Simulation summary

According to PBEsol on HSE06 geometries, Ir on the Ti site in rutile TiO₂ (charge +2, spin 3/2, about D2h symmetry, nucleus: Ir with 6 O at 1.89 to 1.94 Å, part of the defect and with the most spin) (remark: transition-metal guests' couplings missed their lab check; much of the isotropic part may be the PAW potential's error; the PAW potential made test molecules' isotropic parts too large; the orbital term is left out, and may be large; the isotropic part lacks core polarization) has an isotropic ¹⁹³Ir hyperfine coupling a of -44.5 MHz. According to PBEsol on HSE06 geometries, Ir on the Si site in beta-Si₃N₄ in P6₃/m, #176 (charge 0, spin 1/2, about Cs symmetry, nucleus: Ir with 5 N at 1.86 to 2.49 Å, part of the defect and with the most spin) (remark: transition-metal guests' couplings missed their lab check; much of the isotropic part may be the PAW potential's error; the PAW potential made test molecules' isotropic parts too large; the orbital term is left out, and may be large; the isotropic part lacks core polarization) has an isotropic ¹⁹³Ir hyperfine coupling a of -23.3 MHz. At the hybrid DFT (HSE06) level, Ir on the Ti site in antiferrodistortive SrTiO₃ (charge +1, spin 1, about C1 symmetry, nucleus: Ir with 6 O at 1.88 to 1.98 Å, part of the defect and with the most spin) (remark: transition-metal guests' couplings missed their lab check; much of the isotropic part may be the PAW potential's error; the PAW potential made test molecules' isotropic parts too large; some of the distortion may be the host's own; the orbital term is left out, and may be large; the isotropic part lacks core polarization; in a test radical the isotropic part was over 25% off the all-electron value) shows an isotropic ¹⁹³Ir hyperfine coupling a of -77.4 MHz.